Calculated properties

1. non-crystalline InGaZnO₄, Zn atom (bonded to 4 O at 1.89 to 2.01 Å) (the lower in coupling of 2 such), non-defective cell, melt-quench realization 6: HSE06 on r2SCAN geometries (remark: such values missed their lab check; a learned potential made the glass) quadrupole coupling C_Q of ⁶⁷Zn -22.6 MHz